First-principles data

DFT (r2SCAN) gives Pd2Ni2TiZrHfAs4 (Pm, monoclinic) a N(EF) including spin-orbit coupling of 0.10 per eV per atom.

DFT (r2SCAN) gives WNiB (Pnma) a N(EF) including spin-orbit coupling of 0.55 per eV per atom and a cohesive energy with SOC of 6.47 eV per atom.